DFT results

[r2SCAN] Cs3AuI2 (#139): computed bandgap = 3.20 eV